DFT results

We ran DFT (r2SCAN) on an O atom (bonded to 2 Ga and 1 Zn; 3.34 Å from the defect) at an O vacancy holding one H (charge -1; as H on metal; the missing O was bonded to 1 Ga and 3 Zn; nearest metals Zn at 2.0 Å, Ga at 2.0 Å, In at 2.1 Å, Zn at 2.8 Å and Ga at 2.9 Å) in amorphous InGaZnO4 (cooled at 3 K/ps) (remark: such values missed their lab check; a learned potential made the glass; metals trap two of the electrons, and in HSE06 such forms are almost never as stable as charge +1) and found that its oxygen-17 quadrupolar coupling C_Q is 5.06 MHz and its EFG asymmetry parameter η is 0.47. We ran LAK on r2SCAN geometries on an O atom (bonded to 3 Ga at 1.83 to 2.02 Å) in amorphous In-Ga oxide (In:Ga = 1:5) (defect-free, quenched sample 2) (remark: such values missed their lab check; a learned potential made the glass) and found that its oxygen-17 quadrupolar coupling C_Q is 4.99 MHz.